Mo(N(CH3)2)4 adsorbed on Mo(111) by rev-vdW-DF2 => shortest Mo_ads–Mo_surf distance 2.83 Å, closest N(ads)–Mo(surf) contact 2.09 Å, closest C(ads)–Mo(surf) contact 2.49 Å, closest H(ads)–Mo(surf) contact 2.05 Å, longest Mo–N bond in the adsorbed species 2.33 Å, longest C–N bond in the adsorbed species 1.48 Å